formula, space group, theory, result
KNaSn4, F-43m, DFT (r2SCAN), flat-surface solar absorptance 11 %; Q_LSP (−ε′/ε″) at 555 nm 4.42; power reflection coefficient at 555 nm 89 %; visible light transmittance of a film 10 nm thick 52 %; polarization contrast in reflectance at 555 nm 0 points; second-highest principal plasma energy divided by the highest 1
BaMg3Zn2, P6/mmm, DFT (r2SCAN), flat-surface solar absorptance 28 %; Q_LSP (−ε′/ε″) at 250 nm 1.44; power reflection coefficient at 250 nm 61 %; visible light transmittance of a film 10 nm thick 28 %; polarization contrast in reflectance at 250 nm 2 points; second-highest principal plasma energy divided by the highest 0.72